First-principles data

Formula  Space group  System  Method  Work function Φ [eV]
TaCu2Al  P4/mmm  (110) surface, 4.0 Å film  r²SCAN+SOC  4.3